DFT results

Compound; Symmetry; Method; Result
LiPuBr6; C2/m, #12; HSE06; calculated VBM–CBM gap 1.3 eV
RbMgAsI6; P312, #149; r2SCAN+rVV10; calculated lowest direct bandgap including spin-orbit interaction 2.47 eV
C8H8Cl2Pt; P21/c, #14; r2SCAN+rVV10; "NN C–H separation 1.08 Å; NN Pt–C separation 2.15 Å; NN Pt–Cl separation 2.31 Å"
ZrPdZn; P63/mmc, #194; r2SCAN; "CIE L* 81; a* (CIELAB colour) -1; b* coordinate in CIELAB colour space 0.00; C* 1"